RuMgO$_4$ [P2/c, no. 13], bands: r2scan, kelvin: 600 | r2SCAN+DMFT on the frontier bands at 600 K, paramagnetic | E$_g$ from paramagnetic frontier-band DMFT 1.5 eV | screened local moment along a single axis in paramagnetic frontier-band DMFT 2 μ_B
CoBaTeO$_6$ [P312, no. 149], bands: r2scan, kelvin: 600 | r2SCAN+DMFT on the frontier bands at 600 K, paramagnetic | E$_g$ from paramagnetic frontier-band DMFT 1.8 eV | screened local moment along a single axis in paramagnetic frontier-band DMFT 1 μ_B